First-principles data

According to HISS + transition-state theory with a kT/h prefactor, a Si•(Si₂Ge) dangling bond near the SiO$_2$/Si$_{0.75}$Ge$_{0.25}$(110) interface with the Si$_{0.75}$Ge$_{0.25}$ held to the Si in-plane lattice (0.8 Å into the Si0.75Ge0.25 from interface 2, total charge +1, reaction: Si-H + H in a bond of the channel → bare Si + H2) (remark: one path at one site in one model; an end point may not be fully relaxed; more than one step, with one saddle converged; the reactants have a lower arrangement; the same calculation in HSE06 missed its lab check) has a log10 of the ZPE-corrected forward rate constant in s⁻¹ at 125 °C of 4.4 and a log10 of the ZPE-corrected forward rate constant in s⁻¹ at 400 °C of 8.1.